Computed values

With HSE06 hybrid DFT, we obtain for a two-dimensional crystal of ordered Mg0.5Zn0.5Sn2O3 a calculated widest gap near the Fermi level of 3.255 eV and a calculated gap between filled and empty levels of 3.255 eV.

Calculations on ruthenium incorporated on the antimony sublattice (6-fold site) in rhombohedral Sb4Te3 (No. 166) (1 in every 16 substituted) with HSE06 hybrid DFT yield a calculated gap between filled and empty levels of 0.000 eV.

Calculations on a neutral Hg vacancy in Tl2HgSiTe4 (I-42m) (32-atom cell, from the pure elements) with mBEEF (remark: doubtful: it includes the strain energy of another functional's geometry) yield a formation energy of 1.78 eV.

With r2SCAN+D3(BJ), we obtain for neutral ruthenium on the silicon site (next to 3 Ru and 6 Ta) in monoclinic TaRuSi (No. 11) (36-atom cell, chemical potentials of the pure elements) a formation energy of 2.74 eV.

Calculations on a (100)-oriented tetragonal TbNi2B2C surface (No. 139) (7.0 Å thick layer) with DFT (PBEsol) yield a density of states within about 0.2 eV of the Fermi level of 1.495 states/eV per atom, a spin polarisation near the Fermi level of -72.07 % and a largest spin moment on one atom of 5.872 μB.

Calculations on the (11-20) surface of CdSn2As2 (R-3m) (8.1 Å film) with DFT (PBEsol) yield a work function of 4.56 eV.

With DFT-LDA, we obtain for orthorhombic Cs2HfBr2Cl3I (No. 42) (remark: doubtful) an electron effective mass of 1.46 electron masses.

Calculations on a (100)-oriented tetragonal Ti3MoC4 surface (No. 139) (6.4 Å thick layer) with r2SCAN meta-GGA yield a mean distance to the nearest neighbour of 2.102 Å, a distance between the film's outermost nuclei of 4.431 Å and a shortest distance between two atoms of 1.976 Å.

Calculations on a (11-20)-oriented trigonal AuCu2InSn4 surface (No. 164) (10.8 Å thick layer) with DFT (PBEsol) yield a surface energy of 0.69 J/m².

Calculations on a (100)-oriented tetragonal Ta3Mo surface (No. 139) (11.5 Å thick layer) with DFT (PBEsol) yield a density of states within about 0.2 eV of the Fermi level of 1.085 states/eV per atom.

Calculations on TaPt2Ni (Pmmn) with HSE06 hybrid DFT yield a density of states within about 0.4 eV of the Fermi level of 0.351 states/eV per atom.

With PET-OMat-S (machine-learned potential), we obtain for Ca2Ir2RuAu (C2/m) (remark: doubtful: the cell and its end members may not have kept one structure) an energy of mixing from CaIrAu and CaIrRu in the Imma structure of 0.436 meV/atom.

Calculations on a neutral tellurium vacancy defect in tetragonal Y5SnTe4 (No. 87) (30-atom cell, chemical potentials of the pure elements) with r2SCAN meta-GGA yield a formation energy of 4.01 eV.

Calculations on a (100)-oriented tetragonal Sr2TiPtO6 surface (No. 87) (8.2 Å thick layer) with DFT (PBEsol) yield a surface energy of 1.36 J/m².

With r2SCAN+rVV10, we obtain for a neutral manganese vacancy defect in tetragonal YMn2B2 (No. 139) (25-atom simulation cell) a density of states within about 0.4 eV of the Fermi level of 0.458 states/eV per atom, a spin polarisation near the Fermi level of -10.93 %, a net spin moment of the cell of 16.89 μB and a largest spin moment on one atom of 2.429 μB.

Calculations on a neutral indium vacancy defect (site 2 of 3) in tetragonal CoIn6 (No. 123) (28-atom simulation cell) with r2SCAN meta-GGA yield a density of states within about 0.4 eV of the Fermi level of 0.581 states/eV per atom.